Calculated properties

## α-cristobalite SiO2(101) with 4.9 single silanols per nm², band of the antisymmetric C-H stretch of CH3 bonded to N (the lower in wavenumber of 2 such; 5 modes per cell) at the reacting site after the step Zr-O-H* + Hf(NMe2)4 → Zr-O-Hf(NMe2)3* + HNMe2 (earlier: ZrCl4 binds at O-H and loses Cl as HCl, then H2O replaces the grafted group's Cl with OH, releasing HCl (three times)), 1.6 nm² cell
rev-vdW-DF2 results
remark: the product may have lower forms
average bond length for the stretching mode: 1.110 Å

## H/Si(110) (H-capped everywhere but the reacting site), band of the Si-H stretch of SiH bonded to Ge and two Si (one mode per cell) at the reacting site after the step B2H6(g) → BH3* + BH3(g) (at two bonded surface atoms (bare Ge and bare Ge)), 1.3 nm² cell
r2SCAN+rVV10 results
remark: the product may have lower forms
average bond length for the stretching mode: 1.494 Å
Cartesian interatomic force constant along the bond: 15.9 eV/Å²

## β-Si3N4(0001) with 6.0 NH2 and 6.0 NH per nm², band of the C-N stretch of N bonded to C and Mo (mixed with the rock of CH3 bonded to C; skeletal bend at C bonded to three C and N; the lower in wavenumber of 2 such; one mode per cell) at the reacting site after the step N-H* + Mo(NtBu)2(NMe2)2 → N-Mo(NtBu)2(NMe2)* + HNMe2, 1.5 nm² cell
rev-vdW-DF2 results
remark: the product may have lower forms
average bond length for the stretching mode: 1.457 Å

## 4H-SiC(0001), with one OH on each top Si atom, band of the symmetric Mo-O stretch of O bonded to Mo (one mode per cell) at the reacting site after the step O-H* + MoO2Cl2 → O-MoO2Cl* + HCl, 1.0 nm² cell
r2SCAN+rVV10 results
remark: an idealized termination; the product may have lower forms
average bond length for the stretching mode: 1.686 Å
Cartesian interatomic force constant along the bond: 48.2 eV/Å²
portion of the band attributable to the stated motion: 75 %

## amorphous InGaZnO4 with 6.9 OH/nm², band of the Si-N stretch of NH bonded to C and Si (mixed with the rock of SiH2 bonded to N and O; one mode per cell) at the reacting site before the step O-SiH2(NHtBu)* + H2O → O-SiH2(OH)* + tBuNH2 (earlier: SiH2(NHtBu)2 binds at O-H and loses NHtBu as tBuNH2), 1.2 nm² cell
r2SCAN+rVV10 results
remark: one small patch, and a learned potential made the glass
average bond length for the stretching mode: 1.742 Å
Cartesian interatomic force constant along the bond: 18.2 eV/Å²
portion of the band attributable to the stated motion: 20 %

## hydroxylated α-Al2O3(0001), with 15.3 bridging OH per nm², band of the symmetric Mo-F stretch of F bonded to Mo (one mode per cell) at the reacting site before the step O-H* + (O)2MoF4* → (O)3MoF3* + HF (earlier: MoF6 binds at O-H and loses F as HF, then the grafted group loses F as HF to another O-H), 1.4 nm² cell
rev-vdW-DF2 results
average bond length for the stretching mode: 1.904 Å

## hydroxylated monoclinic HfO2(-111), with 2.3 terminal OH and 2.3 bridging OH per nm², band of the O-H stretch of OH bonded to two Hf (one mode per cell) at the reacting site before the step O-MoF5* + H2O → O-MoF4(OH)* + HF (earlier: MoF6 binds at O-H and loses F as HF), 1.3 nm² cell
r2SCAN+rVV10 results
remark: other bonds also changed, which the equation doesn't show
average bond length for the stretching mode: 0.960 Å
Cartesian interatomic force constant along the bond: 50.4 eV/Å²

## pristine Mo(110) slab, band of the antisymmetric Mo-N stretch of NH bonded to two Mo and N (mixed with the skeletal bend at NH bonded to two Mo and N; Mo-N stretch of NH2 bonded to Mo and N; one mode per cell) at the reacting site after the step N2H4 → NHNH2* + H* (N2H4 dissociates at a bond to H), 1.1 nm² cell
r2SCAN+rVV10 results
remark: the product may have lower forms
average bond length for the stretching mode: 2.199 Å
Cartesian interatomic force constant along the bond: 6.0 eV/Å²
portion of the band attributable to the stated motion: 39 %